YbNi4Cd (F-43m), (110) surface, ending in half a plane of Ni over YbNi2Cd; r2SCAN; outward relaxation of surface Ni atoms relative to the slab center -0.24 Å
SnZnP14 (Pnma), substitutional Si impurity at the P site (Si_P), Wyckoff position 8d at (0.02, 0.58, 0.85), chemical potential limit that minimizes the defect formation energy; r2SCAN with HSE06 band edges; defect formation enthalpy with the Fermi energy at midgap 1.07 eV
scandium(III) sulfide (P-1), substitutional Mg impurity at the Sc site (Mg_Sc), 2i Wyckoff site with reduced coordinates (0.33, 0.75, 0.75); DD-RSH-CAM (remark: further charges may be stable); transition level ε(2+/1-) measured from the VBM 0.10 eV; transition level ε(2+/1-) measured down from the CBM 2.54 eV
CaCl2·2H2O (Pbcn); r2SCAN+rVV10; electron affinity (EA) of a single layer 1.72 eV; single-layer thickness (outermost atoms, center to center) 3.39 Å; interlayer d-spacing of the bulk 5.91 Å; closest interlayer contact distance 2.22 Å
CaSrO (Ca content 49.2%) (Fm-3m), random-alloy phase; HSE06; computed Eg 4.99 eV
4H-SiC (P63mc), As on Si's site next to P on C's site; r2SCAN (remark: As_Si–P_C(+2) can rearrange into a lower defect; As_Si–P_C(0) can rearrange into a lower defect); transition level ε(2+/0) measured from the VBM 2.08 eV
CdZnSe2 (P3m1), (10-12) surface, ending in half a plane of Zn over CdSe, from the bulk band edges; HSE06; E_vac − E_CBM 4.30 eV
sodium thioarsenite (P213), substitutional Se impurity at the As site (Se_As); r2SCAN with HSE06 band edges (remark: further charges may be stable); ZPL of the conduction-band-to-defect transition (initial charge state 0) 1.59 eV; relaxation energy for electron capture in charge state 0 0.89 eV; mean phonon energy ħω for electron capture at q = 0 21 meV; Huang–Rhys factor (lower bound) for electron capture in the 0 charge state 42.0; classical electron capture barrier for charge state 0 0.14 eV; photoluminescence peak energy for radiative recombination of a conduction-band electron with the defect in charge state 0 0.70 eV
chalcopyrite copper gallium diselenide, native Ga interstitial (Ga_i), Δμ at the growth limit of lowest defect ΔHf; r2SCAN with HSE06 band edges; defect formation enthalpy with the Fermi energy at midgap 2.65 eV
beta-strontium cyanamide (01-12) surface (R-3m), terminated by N over SrC, from the bulk band edges; HSE06; E_vac − E_CBM 0.79 eV
olivine magnesium orthogermanate, Ge antisite on the Mg site (Ge_Mg), 4c site (0.22, 0.25, 0.49); r2SCAN with HSE06 band edges (remark: further charges may be stable); transition level ε(2+/0) measured from the VBM 3.70 eV; transition level ε(2+/0) measured down from the CBM 1.78 eV
ZnBaPF (P4/nmm), substitutional Er impurity at the Ba site (Er_Ba), Δμ at the growth limit of lowest defect ΔHf; r2SCAN with HSE06 band edges (remark: further charges may be stable); formation energy (charge +1, Fermi level at VBM) -0.17 eV; formation energy (charge 0, Fermi level at VBM) 1.04 eV
B-tantalum pentoxide (C2/c), substitutional Ga impurity at the Ta site (Ga_Ta), Δμ at the growth limit of lowest defect ΔHf; r2SCAN with HSE06 band edges (remark: further charges may be stable); formation energy (charge 0, Fermi level at VBM) 4.01 eV; formation energy (charge -1, Fermi level at VBM) 4.86 eV; formation energy (charge -2, Fermi level at VBM) 6.09 eV
ordered In0.75Al0.25N (Cm), N vacancy (V_N), 2a site at x = 0.43, y = 0, z = 0.1, in equilibrium with the competing phases the host would decompose into; r2SCAN with HSE06 band edges (remark: further charges may be stable); defect formation enthalpy with the Fermi energy at midgap -0.02 eV
Ni2Co3Fe2 (C2/m); r2SCAN; atomic volume 11.0 Å3/atom
cubic perovskite rubidium nickel fluoride (210) surface, terminated by half a plane of RbF over NiF2, from the bulk band edges; r2SCAN+U; E_vac − E_CBM 1.69 eV